Task: estimate the r²SCAN molecular dynamics result for a recoiling Si atom in Si3N4 (β-Si3N4, CN = 4 (N), 182 atoms, T = 0 K, recoil along the Miller–Bravais direction [-0.54 0.06 0.49 -1], 34° from the closest bond vector, passing 0.3 Å from the Si atom 3.0 Å along the path, one MD run at E_PKA = 97.2 eV).
Answer: E_pot(t = 36.7 fs) − E_pot(perfect crystal) 58.79 eV, E_pot(t = 55.52 fs) − E_pot(perfect crystal) 70.54 eV, E_pot(t = 82.2 fs) − E_pot(perfect crystal) 65.48 eV, E_pot(t = 123.4 fs) − E_pot(perfect crystal) 55.44 eV, E_pot(t = 184.29 fs) − E_pot(perfect crystal) 48.58 eV and E_pot(t = 275.06 fs) − E_pot(perfect crystal) 41.43 eV